HgCd2Zn2S5 (R3m), (0001)-plane biaxial strain: +3%, cell clamped out of plane; DFT-PBEsol; conduction-band effective mass 0.08 m₀